Simulation summary

* CuF3 (R-3c): vdW-DF2 lowest zone-centre optic mode frequency (negative when imaginary) 109.6 cm-1